First-principles data

Crystal, System, Theory, Result
an isolated pair of neutral Na and Ti atoms, lowest electronic state found, scalar-relativistic r2SCAN, energy separation of the two lowest-lying electronic configurations found at an internuclear distance of 0.5 Å 0.98 eV; energy separation of the two lowest-lying electronic configurations found at an internuclear distance of 0.6 Å 0.10 eV; energy separation of the two lowest-lying electronic configurations found at an internuclear distance of 0.7 Å 0.42 eV; energy separation of the two lowest-lying electronic configurations found at an internuclear distance of 0.8 Å 0.60 eV; energy separation of the two lowest-lying electronic configurations found at an internuclear distance of 0.9 Å 0.38 eV; energy separation of the two lowest-lying electronic configurations found at an internuclear distance of 1 Å 0.35 eV
neutral Si atom interacting with a neutral Tc atom in vacuum, lowest electronic state found, scalar-relativistic r2SCAN, energy separation of the two lowest-lying electronic configurations found at an internuclear distance of 0.2 Å 0.49 eV; energy separation of the two lowest-lying electronic configurations found at an internuclear distance of 0.25 Å 0.61 eV; energy separation of the two lowest-lying electronic configurations found at an internuclear distance of 0.3 Å 0.63 eV; energy separation of the two lowest-lying electronic configurations found at an internuclear distance of 0.35 Å 0.59 eV; energy separation of the two lowest-lying electronic configurations found at an internuclear distance of 0.4 Å 0.52 eV; energy separation of the two lowest-lying electronic configurations found at an internuclear distance of 0.6 Å 0.47 eV
neutral Li atom interacting with a neutral S atom in vacuum, lowest electronic state found, scalar-relativistic r2SCAN, energy separation of the two lowest-lying electronic configurations found at an internuclear distance of 1.5 Å 0.62 eV; energy separation of the two lowest-lying electronic configurations found at an internuclear distance of 1.6 Å 0.22 eV
neutral Fe atom interacting with a neutral Kr atom in vacuum, lowest electronic state found, scalar-relativistic r2SCAN, energy separation of the two lowest-lying electronic configurations found at an internuclear distance of 2 Å 0.16 eV; energy separation of the two lowest-lying electronic configurations found at an internuclear distance of 2.2 Å 0.14 eV; energy separation of the two lowest-lying electronic configurations found at an internuclear distance of 2.4 Å 0.13 eV; energy separation of the two lowest-lying electronic configurations found at an internuclear distance of 2.6 Å 0.13 eV; energy separation of the two lowest-lying electronic configurations found at an internuclear distance of 2.8 Å 0.13 eV; energy separation of the two lowest-lying electronic configurations found at an internuclear distance of 3 Å 0.13 eV